Computed values

Ti2VNb2Cr2 in C2/m, monoclinic by DFT (PBEsol) → density of electronic states g(E) within roughly 0.4 eV on either side of the Fermi level 1.339 states/eV per atom, Γ-point frequency of the computational cell's topmost phonon branch 289.5 cm^-1, energy relative to the composition-weighted average of Ti3Nb2Cr2 and V3Nb2Cr2 in their C2/m forms 23.69 meV atom⁻¹